| crystal | symmetry | functional | number of electrons in occupied 6s states per Bi atom | occupied Bi 6s band centre relative to the VBM [eV] | number of electrons in occupied 6p states per Bi atom | number of electrons in occupied 3d states per Ti atom | occupied Ti 3d band centre relative to the VBM [eV] | number of electrons in occupied 3p states per S atom |
|---|---|---|---|---|---|---|---|---|
| BiTi4S8 | C2 | r²SCAN | 1.9 | -11.37 | 2.0 | 2.7 | -3.06 | 4.7 |